Simulation summary

According to r²SCAN, strontium tantalum oxide (Sr2Ta2O7) (Cmc2_1) has a formation energy of -3.33 eV/atom.
At the a test of r²SCAN's magnetic order (no splitting calculated) level, bismuth copper oxide (Bi2CuO4) (Pnnm) shows a HSE06-calculated average altermagnetic (AM) splitting of opposite-spin bands of 0.000 eV.
According to r²SCAN+rVV10, Ge2AsTe (R-3m) has a volume per atom of 26.0 Å³/atom.
At the HSE06 level, lithium lead oxide (Li6Pb2O5) (C2/m) shows a calculated smallest direct gap of 3.88 eV.
At the r²SCAN level, magnesium rhodium oxide (Mg6RhO8) (Fm-3m) shows a mass density of 4.17 g/cm^3, an energy relative to competing phases of 29 meV per atom and a cohesive energy of 5.10 eV/atom.
At the r²SCAN level, SbCN3 (R-3c) shows a mass density of 6.04 g/cm^3, an energy relative to competing phases of 319 meV per atom and a cohesive energy of 4.60 eV/atom.
According to rev-vdW-DF2, cubic ZrCs2I6 has a mass density of 4.78 g/cm^3 and an energy relative to competing phases of -74 meV per atom.
At the PBE0 level, normal spinel TiMg2O4 (Fd-3m) shows a net spin moment of 0.00 μ_B/atom.
According to a learned potential (on structures that it relaxed and DFT didn't), manganese fluoride (MnF4) (Pna2_1) (ion: Li, by: interstitial, directions: 1) has a ML-potential diffusion barrier for interstitial lithium along the most favourable path of 0.51 eV.
At the diffusion Monte Carlo on cohesion (with LDA's fixed nodes, against r²SCAN+rVV10) level, ZrSeS (P3m1) shows a cohesive energy correction ΔE_coh from diffusion quantum Monte Carlo of -0.07 eV/atom.
According to PBE, ReTeS (F-43m) has a mass density of 8.70 g/cm^3 and a cohesive energy of 4.81 eV/atom.
At the PBE level, vanadium oxide (VO2) (P4_2/nmc) shows a calculated band gap of 0.00 eV. Experimentally, VO2 (P21/c) has a band gap of 0.7 eV (300 K).